pristine TiN(100), surface Ti atom (bonded to 5 N, and to C of the adsorbate; level with the adsorbate-free surface's top heavy atom) beside the adsorbed product of the step Ru(dmbd)(CO)3 → Ru(dmbd)(CO)2* + CO* (dmbd = 2,3-dimethylbutadiene), coverage 0.86 per nm²; r2SCAN+rVV10 (remark: the product may have lower forms); shortest Ti–N bond: 2.11 Å; longest Ti–N bond length: 2.14 Å; r(Ti_surf–C_ads): 2.18 Å